| compound | system | method | remark | non-dissociative adsorption energy (negative if bound) [eV] |
|---|---|---|---|---|
| bare Ru(0001) | HfCl4 adsorbed on a full inhibitor layer of hexafluoroacetylacetone (enol) (bound by Hhfac → C5HO2F6* + ½ H2; 2.5 per nm²), less one molecule per cell,, 1.57 nm² cell | optB88-vdW//r²SCAN+rVV10 | not checked against measurements | -2.39 |
| a-SiO₂ with a surface OH coverage of 4.1 per nm² | SiH3Cl adsorbed, 1.45 nm² cell | optB88-vdW//r²SCAN+rVV10 | not checked against measurements; one patch of a glass that a learned potential made; the slab has a lower form | -0.67 |
| OH- and NH-terminated β-Si₃N₄(0001) (6.0 OH/nm², 6.0 NH/nm²) | acetylacetone (enol) adsorbed, 1.50 nm² cell | HSE06-D3(BJ)//r²SCAN+rVV10 | not checked against measurements; the slab has a lower form | -0.78 |
| a-Al₂O₃ with a surface OH coverage of 7.2 per nm² | MoCl5 adsorbed on a full inhibitor layer of aniline (bound by aniline + OH* → C6H6N* + H2O; 4.5 per nm²), less one molecule per cell,, 1.11 nm² cell | HSE06-D3(BJ)//r²SCAN+rVV10 | not checked against measurements; one patch of a glass that a learned potential made; the adsorbed precursor has a lower state, perhaps behind a barrier; the slab has a lower form | -0.74 |
| bare W(110) surface | MoOF4 adsorbed on a full inhibitor layer of butanethiol (bound by BuSH → C4H9* + S* + ½ H2; 2.7 per nm²), less one molecule per cell,, 1.48 nm² cell | rev-vdW-DF2//r²SCAN+rVV10 | not checked against measurements | -3.45 |